Simulation summary

DFT (r2SCAN) gives a Zn atom (bonded to 4 O at 1.92 to 2.03 Å) (the highest in coupling of 3 such) in amorphous In-Zn-O with In:Zn = 1:1 (quenched sample no. 7, free of defects) (remark: such values missed their lab check; a learned potential made the glass) a quadrupole coupling C_Q of ⁶⁷Zn of 20.4 MHz and a field-gradient asymmetry η of 0.14. binary-encounter-Bethe (BEB) theory on G0W0 levels//ωB97X-D3(BJ) gives gaseous BrF3 (name: bromine trifluoride) (remark: not checked against measurements) a total electron-impact ionization cross section at 15 eV of 0.190 Å², a total electron-impact ionization cross section at 20 eV of 1.24 Å², a total electron-impact ionization cross section at 30 eV of 3.43 Å², a total electron-impact ionization cross section at 50 eV of 5.78 Å², a total electron-impact ionization cross section at 70 eV of 6.74 Å² and a total electron-impact ionization cross section at 100 eV of 7.12 Å². rev-vdW-DF2 predicts that Cl* on Ni/Si-terminated NiSi(111) with 8.6 CO* per nm² (surface cell area 1.16 nm²) (remark: the surface itself rearranges; the layer rearranges into a higher form than its reference, and a lower one may exist) has a net Bader charge on the adsorbate of -0.71 e, a work function change on adsorption of 0.11 eV and a highest harmonic wavenumber of the adsorbate of 318 cm-1. PBEsol on HSE06 geometries predicts that the P-B pair (P_Si–B_Si) in hafnon (hafnium silicate) (charge -1, spin 1/2, about C1 symmetry, nucleus: Si with 4 O at 1.62 to 1.63 Å, 5.49 Å from the atom with the most spin) (remark: this charge is never the stable one; the isotropic part lacks core polarization) has an isotropic ²⁹Si hyperfine coupling a of -2.33 MHz and an axial ²⁹Si hyperfine coupling b (A∥ = a + 2b) of -0.23 MHz. DD-r2SCAN predicts that a substitutional Au atom in germanium (ground-state structure at each charge state q) (remark: the spin is unsure) has a lowest principal value of the elastic dipole (positive if it expands the crystal) (charge -1, Fermi level at the valence band top) of -6.2 eV, a middle principal value of the elastic dipole (positive if it expands the crystal) (charge -1, Fermi level at the valence band top) of 5.9 eV and a highest principal value of the elastic dipole (positive if it expands the crystal) (charge -1, Fermi level at the valence band top) of 5.9 eV. HSE06-D3(BJ)//r2SCAN+rVV10 with a ωB97M-V cluster correction gives the reaction O-AlEt2* + H2 → O-AlHEt* + C2H6 (co-reactant's ligand exchange; following O-H* + AlEt3 → O-AlEt2* + C2H6; the grafted Al is bonded to one O and one OH of the surface) on α-cristobalite SiO2(101) with a single-silanol surface concentration of 4.9 × 10¹⁴ cm⁻² (1.63 nm² supercell) (remark: not checked against measurements) an adsorption energy before reaction (negative if bound) of -0.08 eV, a reaction energy (from the separated reactants to the separated products) of -0.26 eV and a reaction energy (from the separated reactants to the adsorbed products, before desorption) of 0.08 eV. r2SCAN+rVV10//rev-vdW-DF2 gives atomic phosphorus on η2-CuAl(001) with Al/Cu termination, b < c < a axis convention (surface cell area 1.23 nm²) (remark: not checked against measurements; the surface itself rearranges; lies above a mixture of thinner and denser layers in rev-vdW-DF2; may be far too high, as forms that rebuild the surface were set aside) a mean formation energy per adsorbate (12.2 per nm², against PH3(g) and H2(g)) of -0.44 eV. optB88-vdW//rev-vdW-DF2 predicts that the reaction MoH2Cp2* + O* → MoH2(Cp)* + cyclo[CH(O)CHCHCHCH]* on Mo(110) precovered with 6.8 O per nm² (surface cell area 1.75 nm²) (remark: the same calculation in rev-vdW-DF2 missed its lab check on clean surfaces' barriers; an adsorbate's ring lies on the surface, and has nearly left its metal; the barrier may be far too high, as the path may not begin at the reactant's lowest pose; the barrier may be too low, as DFT didn't follow the whole path; DFT didn't follow the whole path) has an activation barrier from the separately adsorbed reactants of 1.71 eV. PBEsol on rescaled r2SCAN geometries gives a free-standing 3.1 nm thick (0001) film of Pd2Al3 in P-3m1 (30 atomic layers, both faces Al-terminated and cut 1.02 Å above the next Pd layer) a density of states at the Fermi level of 0.252 states/(eV atom). RPBE//rev-vdW-DF2 gives the reaction chd* → cyclo[CH2CHCHCHCHCH]* + H* on Rh(111) precovered with 1.9 acac per nm² (1.57 nm² cell, acac: acetylacetonate, chd: 1,3-cyclohexadiene) (remark: any barrier to entering the layer is left out) an energy of the transition state relative to the gas-phase reactant of 0.44 eV. ωB97X-D3(BJ) gives the gas-phase reaction Hf(CH3O)3Cp + B(OH)(OSiH3)2 → Hf(OB(OSiH3)2)(CH3O)3 + CpH (second reactant: a molecular model of boron's hydroxyl; surface modeled: silica) a reaction entropy at 298 K and 1 bar of 11.0 J/(mol K). r2SCAN + Landauer transport predicts that Ni substituting for Al at the Σ5 (310)[001] symmetric tilt grain boundary in θ-CuAl2 (solute coverage 2.2 atoms/nm²) (remark: this method missed its lab check on pure metals' clean boundaries; may include another fault beside the boundary; may not be converged) has a specific resistance added to the clean boundary's of 0.095 fΩ m², a specific resistance of 0.597 fΩ m², a mean electron reflection probability of 35.6 % and a Landauer conductance per area of 0.5959 ×10¹⁵ S/m². r2SCAN+rVV10 on rev-vdW-DF2 geometries gives an ordered monolayer of the amine C4H11N (R-NH2 → RNH2*, R = butyl) on bare Nb(110) (4.34 molecules per nm², 1 per cell) (remark: this kind of calculation missed its lab check; such changes were mostly too negative) a change in work function on coating of -2.65 eV. r2SCAN ΔSCF on r2SCAN+rVV10 geometries gives a C atom (in CHO2; bonded to H and 2 O, and to 2 Ti of the surface) of reacted HCOOH (split into CHO2 (on Ti) and H (on Ti)) on clean Ti(0001) (adsorbate coverage of 0.84 per nm²) (remark: not checked against measurements; other products may be lower) a core-level C 1s binding-energy shift (relative to C bonded to H and 2 O in gaseous HCOOH, after adding the adsorbate-free surface's work function) of -4.27 eV, an initial-state part of the C 1s shift (relative to C bonded to H and 2 O in gaseous HCOOH, after adding the adsorbate-free surface's work function) of 0.03 eV and a final-state (screening) part of the C 1s shift (relative to C bonded to H and 2 O in gaseous HCOOH, after adding the adsorbate-free surface's work function) of -4.30 eV. PBEsol on HSE06 geometries predicts that the Mg-F pair (Mg_Al–F_O) in alpha-alumina (charge +1, spin 1/2, about C1 symmetry, nucleus: O with 4 Al at 1.86 to 2.01 Å, 2.62 Å from the atom with the most spin) (remark: HSE06, which gave the structure, may spread the hole too far) has an isotropic ¹⁷O hyperfine coupling a of -0.51 MHz, an axial ¹⁷O hyperfine coupling b (A∥ = a + 2b) of -6.58 MHz, a quadrupole coupling eQVzz/h of ¹⁷O of 2.05 MHz and a net spin on the atom (in its Voronoi cell) of 0.039 electrons. HISS gives an As vacancy near the interface of pseudomorphic In0.5Ga0.5As on InP(001) (6.6 Å into the In0.5Ga0.5As from interface 1, at a site bonded to 2 Ga + 2 In, Fermi level at the VBM of In0.5Ga0.5As, against grey As) (remark: one site in one model; not converged with the cell's size; not checked against measurements) a formation energy (charge -1) of 4.30 eV. r2SCAN molecular dynamics gives one impact of a neutral 75 eV Ar atom on bare W(110) (incident along the normal, on a line that passes 0.87 Å from W at the top and 0.84 Å from W 2.1 Å below the top, slab at 0 K, depths below the host's highest atom, negative above it) (remark: one trajectory, not a mean) a depth of the projectile (at 19.4 fs) of -0.84 Å, a depth of the projectile (at 23.3 fs) of -0.59 Å, a depth of the projectile (at 36.4 fs) of -0.61 Å, a depth of the projectile (at 49.6 fs) of -1.71 Å, a depth of the projectile (at 61.5 fs) of -2.88 Å and a depth of the projectile (at 73.3 fs) of -4.05 Å. r2SCAN-D4/SMD//B3LYP-D4 gives Zr-O bond breaking by F⁻(aq) in ZrO2 modeled as a Zr(OH)3-OZr(OH)3 cluster (2 additional explicit water molecules, 1 M etchant, pathway in which the metal first binds the incoming group) (remark: this method missed its lab check; the change with temperature is unreliable; the metal has fewer neighbors than in many solids, so may react far more easily than its film; the metal may hold too few waters; ωB97M-V's barriers on metals are below measured ones; forms with a further bridge, which can be much lower, were left out) a log10 of the Eyring rate per bond in s⁻¹ (80 °C, 1 mol/L of etchant) of 5.4. HSE06 on r2SCAN geometries predicts that an O atom (bonded to 4 Zn; 3.24 Å from the defect) at an O vacancy (charge 0; the missing O was bonded to 4 Zn; nearest metals Zn at 1.6 Å, Zn at 1.7 Å, Zn at 1.8 Å, Zn at 1.8 Å and Ga at 3.5 Å) in amorphous In-Ga-Zn oxide (In:Ga:Zn = 1:1:4) (remark: such values missed their lab check; a learned potential made the glass) has a quadrupole coupling C_Q of ¹⁷O of 2.35 MHz. DFT (PBEsol) predicts that a lone Zr adatom at a square-microfaceted A step on Ir(111) (remark: the same calculation in r2SCAN+rVV10 missed its lab check on metal adatoms) has an adsorption energy at the step's foot, from the free atom (negative if bound) of -9.811 eV. PBEsol on HSE06 geometries gives Os substituting for Ga in gallium nitride (charge state +3, S = 1, approximately C_3v symmetry) a net spin on all the Ga atoms of 0.21 electrons, a net spin on all the N atoms of 0.81 electrons and a net spin on all the Os atoms of 0.97 electrons. ωB97X-D3(BJ) predicts that the abstraction saddle point of the gas-phase reaction MoO2F2 + SiCl3 → MoO2F + SiCl3F (doublet-state reaction) has a Mo-F distance (breaking bond) of 1.97 Å, a Mo-F Mayer bond order (breaking bond) of 0.53, a Si-F distance (forming bond) of 2.22 Å and a Si-F Mayer bond order (forming bond) of 0.28. DFT (r2SCAN) predicts that interstitial S in platinum dialuminide in Fm-3m, No. 225 (energetically preferred kick-out site, S on the Pt site with the Pt atom pushed off-lattice, S coordinated by 8 Al) has a Bader charge of S of -1.84 e and a Bader volume of S of 26.8 Å³. r2SCAN+rVV10 gives a gain peak (mostly the symmetric Si-H stretch of SiH3 bonded to Si) in the infrared difference spectrum (after less before, reacting groups only, field normal to the surface, 20 cm-1 line width) of the step SiH3Cl(g) → SiH3* + Cl* (at the two atoms of one dimer (bare Si and bare Si)) on otherwise H-terminated Si(001)-2×1 (cell area 2.4 nm²) (remark: the product may have lower forms) a harmonic wavenumber of 2202 cm-1. ωB97X-D3(BJ) predicts that the reaction of InF3 with CH3OH to form In(CH3O)F2 and HF in the gas phase has a reaction entropy at 298 K and 1 bar of -5.2 J/(mol K). optB86b-vdW on r2SCAN geometries predicts that Ag substituting for Ir in iridium monosilicide in Pnma, No. 62 (remark: not checked against measurements) has a solution energy (against bulk Ag and bulk Ir) of 1.31 eV. LC-ωPBE-D3(BJ)/SMD//B3LYP-D4 gives aqueous Si-Ge oxidation by CH3CO3H (SiGe cluster model: Si(OH)3-Ge(SiH3)3) (extra explicit H2O: 3, etchant: 1 mol/L, reaction type: multistep oxidation) (remark: this method missed its lab check; the change with temperature is unreliable; ωB97M-V's barriers for Ge and SiGe are far above those from measured etch rates) a log10 of the Eyring rate per bond in s⁻¹ (80 °C, 1 mol/L of etchant) of -2.2. G0W0@ωB97X-D3(BJ)//ωB97X-D3(BJ) predicts that gaseous AsHBr2 (name: dibromoarsine) (remark: not checked against measurements) has a binding energy of occupied level 8 (counted from the highest, with levels of like energy grouped) of 24.2 eV and a binding energy of occupied level 9 (counted from the highest, with levels of like energy grouped) of 25.2 eV. DFT (PBEsol) gives the Al vacancy on Al/Ru-terminated Os2Al3-type Ru2Al3(110) (ideal cut) (remark: the same calculation in r2SCAN missed its lab check on pure metals' adatoms; its lowest form is Ru vacancy plus Ru on Al's site; this ideal face wouldn't be stable in equilibrium; uses lower magnetic states in which it wasn't relaxed) a migration barrier (along [-110]) of 0.79 eV, an activation energy of diffusion, formation plus migration (along [-110], stoichiometric crystal at 300 °C) of 2.39 eV, a migration barrier counted from the lowest metastable state on its path (along [-110]) of 0.38 eV, a migration barrier (across [-110]) of 1.60 eV, an activation energy of diffusion, formation plus migration (across [-110], stoichiometric crystal at 300 °C) of 3.21 eV and a migration barrier counted from the lowest metastable state on its path (across [-110]) of 1.19 eV. DFT (r2SCAN) predicts that an Ti atom inserted into amorphous LaAlO3 (q = +3, average of the lowest-energy sites of the cells) (remark: a learned potential made the glass) has a Bader charge of Ti of 1.96 e and a net spin moment of 1 μB. harmonic transition-state theory on r2SCAN+rVV10//rev-vdW-DF2 gives splitting of CH3N(C)CHCO* into co-products CH3N(C)CH* and CO* on the (0001) face of cobalt (remark: the same calculation in rev-vdW-DF2 missed its lab check on barriers) a log10 of the forward rate constant in s⁻¹ (200 °C) of 4.0, a log10 of the forward rate constant in s⁻¹ (300 °C) of 5.6, a log10 of the forward rate constant in s⁻¹ (400 °C) of 6.8 and a log10 of the backward rate constant in s⁻¹ (300 °C, per site at unit coverages) of 6.6. DFT (r2SCAN) predicts that a Ga atom (bonded to 4 O at 1.82 to 1.89 Å) (the lower in coupling of 2 such) in amorphous mixed oxide of indium, gallium and zinc in the atomic proportions 1:3:2 (quenched sample no. 8, free of defects) (remark: such values missed their lab check; a learned potential made the glass; the sign means little, as η is near 1) has a quadrupole coupling C_Q of ⁷¹Ga of -21.4 MHz and a field-gradient asymmetry η of 0.96.